N,N-dimethylaniline adsorbed on methylated amorphous SiO2 as a model for SiOCH, with 2.8 Si–CH3 nm⁻² and 1.4 OH nm⁻² (1.45 nm² cell) was studied in transition-state theory on HSE06-D3(BJ)//r2SCAN+rVV10 (remark: not checked against measurements; one patch of a glass that a learned potential made; the slab may have a lower form), where its Arrhenius activation energy of molecular desorption at 250 °C equals 0.88 eV, its log10 of the rate constant for non-dissociative desorption in s⁻¹ at 150 °C equals 7.8, its log10 of the rate constant for non-dissociative desorption in s⁻¹ at 250 °C equals 9.8, its log10 of the rate constant for non-dissociative desorption in s⁻¹ at 350 °C equals 11.1 and its log10 of the rate constant for non-dissociative desorption in s⁻¹ at 450 °C equals 12.1.